Simulation summary

When Br2 adsorbed on Ir(111)-(2×2)-O with 0.25 ML O in fcc hollows (coverage 0.98 per nm², intact) is calculated with r²SCAN+rVV10 (remark: not checked against measurements; at best metastable, as a reacted form is lower in r2SCAN+rVV10), the adsorbate binding energy Eb (more negative = stronger binding) is -1.31 eV.
We ran r2SCAN on an O atom (bonded to 1 In and 2 Ga; 2.93 Å from the defect) at interstitial H (charge -1; as H on metal; nearest metals In at 1.8 Å, Ga at 1.8 Å, Zn at 2.8 Å, Ga at 3.0 Å and In at 3.1 Å) in amorphous In-Ga-Zn oxide (In:Ga:Zn = 2:3:1) (remark: such values missed their lab check; a learned potential made the glass; usually not the lowest form at this charge) and found that its ¹⁷O C_Q is 3.65 MHz and its asymmetry parameter of the nuclear quadrupole interaction is 0.83.
When the reaction HfCp2Cl2 → C10H9Cl2Hf* + H* (by C-H scission; HfCp2Cl2 = dichlorobis(cyclopentadienyl)hafnium) at a full inhibitor layer of acetic acid (bound by AcOH → C2H3O2* + ½ H2; 7.6 per nm²) on bare Ru(0001) slab (1.57 nm² cell) is calculated with rev-vdW-DF2//r²SCAN+rVV10 (remark: not checked against measurements; a surface atom is drawn up, over an unknown barrier; from a constrained structure, not a true saddle), the ETS relative to the separated reactants is 5.83 eV, the ETS − EIS, with the adsorbed state as initial state (IS) is 6.22 eV and the increase in TS energy caused by the inhibitor, relative to the uninhibited surface, each at its best site is 7.43 eV.
When the reaction Bi (second layer) + Ge (top layer) → Bi (top layer) + Ge (second layer) (direct exchange between the top two layers; the two bonded atoms swap places directly, with no adatom or vacancy to help) on clean Si(001)-2×1, with its top layer of Ge (2.36 nm² cell) is calculated with transition-state theory on HSE06-D3(BJ)//r²SCAN+rVV10 (remark: not checked against measurements; its electronic state is in doubt), the log10 of the rate constant in s⁻¹ at 400 °C is 6.8, the log10 of the rate constant in s⁻¹ at 600 °C is 8.2, the log10 of the rate constant in s⁻¹ at 800 °C is 9.1 and the log10 of the rate constant in s⁻¹ at 1000 °C is 9.7.
When the reaction O-H* + Hf(NMe2)4 → O-Hf(NMe2)3* + HNMe2 (Hf(NMe2)4 = tetrakis(dimethylamido)hafnium) at a full inhibitor layer of butyltrihydroxysilane (bound by Si(nBu)(OH)3 + H* → SiC4H11O2* + H2O; 2.8 per nm²), less one molecule per cell, on a-SiO2 slab with 4.1 surface OH per nm² (1.45 nm² cell, gas at 10 Pa) is calculated with transition-state theory on HSE06-D3(BJ)//r²SCAN+rVV10 (remark: not checked against measurements; from a constrained structure, not a true saddle; one patch of a glass that a learned potential made; the slab has a lower form; with estimated vibrations), the common logarithm of the rate coefficient for the reverse process (per second) at 250 °C is 2.9 and the log10 γ (γ = reaction probability per collision) at 250 °C is 0.0.
When the bond-breaking step that turns adsorbed CH3CN into adsorbed CH2CN plus hydrogen adatom on Ni/Si-terminated NiSi(111) is calculated with harmonic transition-state theory on r²SCAN+rVV10//rev-vdW-DF2 (remark: the same calculation in rev-vdW-DF2 missed its lab check on barriers), the 200 °C forward rate constant, log10(k/s⁻¹) is 2.9, the 300 °C forward rate constant, log10(k/s⁻¹) is 4.7, the 400 °C forward rate constant, log10(k/s⁻¹) is 5.9, the log10 of the reverse rate coefficient in s⁻¹ per surface site at 300 °C, for unit coverages of the reacting species is 2.0 and the log10 of the reaction probability per incident gas molecule at 300 °C is 0.0.
When the recoil ejection of Ge from the surface of bare Si0.5Ge0.5(100), with buckled dimers (p(2×2)) (kick 50° from the outward normal at a random open azimuth to the Ge atom, which has 2 Ge-Ge and 1 Ge-Si bonds to the surface and is outermost, 1.22 nm² cell at 0 K) is calculated with r²SCAN molecular dynamics (remark: not checked against measurements), the minimum recoil kinetic energy needed to escape the surface is 11.2 eV and the recoil threshold energy normalised by the frozen-atom removal energy is 2.05.
We ran r²SCAN+rVV10 on B-doped layered hexagonal Al0.67Sc0.33N (16.7% of cation sites, layers held flat) (clamped to the wurtzite phase's (0001) plane at 0% biaxial strain, one quasi-random Al24Sc16B8N48 cell) (remark: not checked against measurements) and found that its energy relative to the wurtzite film is 206.8 meV per formula unit.
We ran r²SCAN+rVV10 on La-substituted Al0.75Sc0.25N in the rocksalt structure (La cation-site fraction 4.17%) (stress-free, one quasi-random Al34Sc12La2N48 cell) and found that its unit-cell volume per cation site is 19.17 Å³.
When the reaction O-H* + HfCl4 → O-HfCl3* + HCl at a full inhibitor layer of (dimethylamino)trimethylsilane (bound by SiMe3(NMe2) + H* → SiC3H9* + C2H7N; 3.0 per nm²) on hydroxylated ZrO2(-111) in the monoclinic phase, with 4.5 bridging OH/nm² (1.33 nm² cell) is calculated with optB88-vdW//r²SCAN+rVV10 (remark: not checked against measurements; a higher saddle may lie on the way; from a constrained structure, not a true saddle; the true top may be higher), the ETS relative to the separated reactants is 0.82 eV, the ETS − EIS, with the adsorbed state as initial state (IS) is 1.28 eV and the increase in TS energy caused by the inhibitor, relative to the uninhibited surface, each at its best site is 2.93 eV.
When the reaction MoCl5 → MoCl4* + Cl* at a full inhibitor layer of butylphosphonic acid (bound by BuPO3H2 → PC4H10O3* + ½ H2; 5.9 per nm²), less one molecule per cell, on bare Mo(110) slab (1.54 nm² cell, gas at 10 Pa) is calculated with transition-state theory on rev-vdW-DF2//r²SCAN+rVV10 (remark: not checked against measurements; an unconfirmed saddle; each molecule is taken to wait as the bound ion; the adsorbed precursor is ionized, so this holds only at about one per cell; the inhibitors move aside, over an unknown barrier; the reference layer relaxed to a lower form; with estimated vibrations), the Arrhenius activation energy of the reaction from the adsorbed state at 400 °C is 1.46 eV, the log k (base 10, k in s⁻¹) for the surface reaction from the adsorbed state at 400 °C is 1.1 and the log10 of the forward rate per site in s⁻¹ at 400 °C, ignoring the reverse reaction is 0.7.
We ran r²SCAN + defect scattering theory on off-center F on Al's site in CuAl (C2/m) (the 4i Al site whose nearest neighbor is Cu at 2.50 Å, cell with β = 125°) (remark: not checked against measurements) and found that its direction-averaged residual resistivity per atomic percent in the dilute limit is 14.3 μΩ cm per at.%, its specific residual resistivity along the a axis (dilute limit) is 13.5 μΩ cm per at.%, its b-axis residual resistivity per atomic percent in the dilute limit is 15.0 μΩ cm per at.% and its c-axis residual resistivity per atomic percent in the dilute limit is 12.7 μΩ cm per at.%.
When the reaction Si-N + H2 → Si-H + H-N of one molecule with one Si-N bond in a-SiN:H with 20 at.% H (Si44N62H26 model) (at one 1.71 Å bond picked as typical, with the attacked Si bonded to 4 N, and the leaving N to 3 Si at angles of 111° and 131° to the bond) is calculated with transition-state theory on r²SCAN+rVV10 (remark: not checked against measurements; the glass is a bond-switching model; other bonds change too; may be several orders of magnitude too high; the highest of 2 saddles; the attacked bond doesn't fully break; no tunnelling or back reaction), the log10 rate coefficient (s⁻¹, molecule already at the bond, 25 °C) is -22.6 and the decadic logarithm of the rate in s⁻¹, normalised per bond, with the dissolved molecules in equilibrium with 1 bar of gas at 25 °C is -36.6.
When the mean line of the regular Hf atoms inside the amorphous HfO2 in a stack of overlayer of HfO2 on (001)-oriented GaAs terminated by gallium atoms is calculated with PBEsol on HSE06 geometries (remark: one small model of the interface; the frozen core made Hf's shifts 21% too large in test molecules), the RMS deviation of per-atom initial-state Hf 4f shifts from their mean is 0.26 eV.
When an O atom (bonded to 1 In and 2 Ga; to 1 In and 3 Ga without the defect; 3.13 Å from the defect) at an O vacancy (charge +2; the missing O was bonded to 2 In and 1 Ga; nearest metals Ga at 2.5 Å, In at 2.5 Å, In at 2.6 Å, Ga at 2.7 Å and In at 3.4 Å) in indium gallium oxide (amorphous, 1 In per 1 Ga) is calculated with r2SCAN (remark: not checked against measurements; a learned potential made the glass; without the cell's charged background, about 0.2 eV higher per unit of positive charge; with the core hole its sign may differ), the O 1s binding energy shift in the initial-state approximation, relative to the O mean in the pristine film is 0.71 eV and the O 1s BE shift (initial state only, same atom, defective minus pristine) is 0.13 eV.
We ran LAK on r²SCAN geometries on an O atom (bonded to 2 Ga and 1 Zn at 1.79 to 2.08 Å) in amorphous Ga-Zn oxide (Ga:Zn = 2:1) (defect-free, quenched sample 1) (remark: such values missed their lab check; a learned potential made the glass; the sign means little, as η is near 1) and found that its ¹⁷O C_Q is 3.67 MHz.
When the removal of one surface atom as Al(g) on clean Al(110) surface after uptake of 4.4 N atoms/nm² (0.90 nm² cell) is calculated with RPBE//r²SCAN+rVV10 (remark: not checked against measurements; a rebuilt layer, which a real surface needn't reach; an upper bound), the ΔE_removal at the most favorable site found, with any ligands drawn from the surface is 3.30 eV.
When a defect pair of F replacing O and a N interstitial defect in monoclinic hafnium dioxide (charge 0, on the O site with 3 Hf at 2.04 to 2.14 Å, atom: F with 3 Hf at 2.18 to 2.24 Å and 6 O at 2.28 to 2.65 Å, part of the defect) is calculated with r2SCAN, the net Bader charge on F in the ground state is -0.78 e.
When H⁺ dissociation from aqueous [NbOF2(OH)2(H2O)]⁻ to form [NbOF2(OH)3]²⁻ is calculated with PBE0-D3(BJ)/SMD//B3LYP-D4 with 12 explicit outer waters (remark: the same calculation in ωB97M-V/SMD missed its lab check; the method's mean absolute error on like measurements is 2.2 log units), the −log₁₀ Ka (T = 25 °C) is 7.3.
We ran LAK on r²SCAN geometries on As-substituted 4H-SiC (P63mc, 2.08% of Si atoms replaced, dopant density 1.0×10²¹ cm⁻³) (periodic array of neutral dopants, site beside 4 C (quasi-cubic), at the undoped r2SCAN lattice, site symmetry 3m, no spin-orbit coupling) (remark: not checked against measurements; another form is close in energy, and other methods may prefer it) and found that its electron Fermi energy (EF − Ec) from the unperturbed host band structure at the same carrier concentration is 0.324 eV and its rigid-band DOS at EF of the host at the same n-type carrier concentration is 6.7e+21 per eV per cm³.
We ran rev-vdW-DF2 on Al(CH3)3Cl adsorbed on Al/Ni-terminated NiAl(110) and found that its adsorbate net charge from Bader charge analysis is -0.78 e, its change in work function due to adsorption of one adsorbate per 0.94 nm² is -0.26 eV and its largest harmonic frequency of the adsorbed species is 3060 cm⁻¹.
We ran HSE06 on r²SCAN geometries on an In atom (bonded to 5 O; 3.93 Å from the defect) at an O vacancy (charge +2; the missing O was bonded to 1 In, 1 Ga and 1 Zn; nearest metals Ga at 1.7 Å, Zn at 2.4 Å, In at 2.9 Å, Zn at 3.1 Å and In at 3.6 Å) in amorphous InGaZnO4 (cooled at 270 K/ps) (remark: such values missed their lab check, which had only other elements; a learned potential made the glass; the structure isn't a minimum in HSE06) and found that its ¹¹⁵In quadrupolar coupling constant C_Q is -222 MHz.
We ran PBEsol on rescaled r²SCAN geometries on one nitrogen atom captured by a single vacancy in cubic columbium (Im-3m) (vacancies in equilibrium, under 1 bar each of NH3 and H2, if no compound forms) (remark: not checked against measurements) and found that its log₁₀ solubility of N (N/host atomic ratio) at 100 °C is -7.5 and its log₁₀ solubility of N (N/host atomic ratio) at 400 °C is -3.0.
We ran LAK on r²SCAN geometries on an O atom (bonded to 3 In and 1 Zn; 2.94 Å from the defect) at an O vacancy holding one H (charge -1; as H on metal; the missing O was bonded to 3 In and 1 Zn; nearest metals In at 2.0 Å, In at 2.1 Å, Zn at 2.3 Å, In at 2.5 Å and Zn at 3.3 Å) in amorphous In-Ga-Zn-O (In:Ga:Zn = 2:1:1) (remark: such values missed their lab check; a learned potential made the glass; it may ionize in a larger cell; metals trap two of the electrons, and in HSE06 such forms are almost never as stable as charge +1; includes a lasting rearrangement of the glass) and found that its ¹⁷O C_Q is -2.03 MHz.
We ran r2SCAN on an extra Co atom in hydrogenated amorphous silicon carbide (SiC:H) with 42% H (mean over cells' lowest sites) (remark: not checked against measurements; the glass is a bond-switching model; charge or spin leaves the guest in some cells; inside a band) and found that its transition level ε(2+/+) measured from the VBM is -0.33 eV.
When vacancy-assisted diffusion of substitutional As on N sites in rock-salt titanium(III) nitride (Fm-3m) (path: the lowest for long-range travel) is calculated with PBEsol (remark: a rival form or path lies close; not checked against measurements), the lowest eigenvalue of the saddle-point elastic dipole tensor relative to the orientation-averaged ground state (positive for lattice expansion) is 4.3 eV, the intermediate principal value of the saddle-point elastic dipole tensor relative to the orientation-averaged ground state (positive = expansive) is 8.7 eV and the maximum eigenvalue of the elastic dipole difference P_saddle − ⟨Pgs⟩, with ⟨ ⟩ the average over orientations (positive = expansive) is 23.4 eV.
We ran RPBE on r²SCAN+rVV10 geometries on a lone Sb atom on free-standing graphene with a N–O alternately co-doped double vacancy (4 rim atoms substituted) (remark: not checked against measurements) and found that its through-plane migration barrier across the sheet from the landing site is 2.52 eV.
We ran RPBE + transition-state theory with r²SCAN vibrations on orthorhombic rhodium monosilicide (Pnma) (stoichiometric crystal) (remark: the same calculation in r2SCAN missed its lab check on diffusion in compounds; a lower path may exist) and found that its local Arrhenius slope −kB ∂ln D/∂(1/T) at 300 °C for net-transport, non-tracer D of whole formula units along a is 4.35 eV, its base-10 logarithm of the formula-unit diffusion coefficient for net, non-tracer transport parallel to a, in cm²/s, at 100 °C is -58.1, its base-10 logarithm of the formula-unit diffusion coefficient for net, non-tracer transport parallel to a, in cm²/s, at 300 °C is -37.7 and its base-10 logarithm of the formula-unit diffusion coefficient for net, non-tracer transport parallel to a, in cm²/s, at 400 °C is -32.0.
We ran r²SCAN+rVV10 on a 2-atom W cluster on bare bixbyite In2O3(111) (lowest form found, including any reaction with the surface) (remark: it reacts with the surface, and a lower structure may well be missing) and found that its shortest W-W bond length in the cluster is 3.13 angstrom, its closest contact with a surface O atom is 1.71 angstrom, its sum of the Bader charges of the cluster atoms is 3.57 e, its sum of the Hirshfeld spin moments of the cluster atoms is 0.0 μB and its adhesion energy of the cluster to the support, without cluster relaxation energy (positive = attractive) is 11.91 eV.
When the gas-phase ion-pair dissociation e⁻ + BH(NH3) → B(NH3)⁺ + H⁻ + e⁻ is calculated with B2GP-PLYP-D3(BJ)//ωB97X-D3(BJ) (remark: not checked against measurements; a ground state's spin is unsure), the thermodynamic threshold energy at 0 K is 8.95 eV.
We ran RPBE//rev-vdW-DF2 on the NO-covered N-terminated ε-TaN(10-11) surface (1.12 nm² cell) (remark: not checked against measurements; the surface itself rearranges) and found that its integral adsorption energy per adsorbate at 5.4 nm⁻² (negative if bound) is -2.57 eV.
When an extra Cu atom in amorphous Al3O3N (mean over cells' lowest sites) is calculated with PBEsol on r²SCAN geometries (remark: not checked against measurements; a learned potential made the glass; charge or spin leaves the guest in some cells), the transition level ε(2+/+) measured from the VBM is 0.38 eV.